Calculated properties

DFT (LDA) predicts that TiNb2Se6 (R-3) has a density of states within about 0.2 eV of the Fermi level of 0.557 states/eV per atom.